Computed values

Task: estimate the PET-OMat-S (machine-learned potential) result for palladium lead phosphide (Pd$_7$PbP$_2$) in I4/mmm, tetragonal.
Answer: cell volume per atom 16.3 Å3/atom

Q: What does DFT (PBEsol) give for hafnium zirconium molybdenum oxide (HfZrMo$_4$O$_{16}$) in C2, monoclinic?
A: The median optical transition energy E$_{med}$ is 6.384 eV.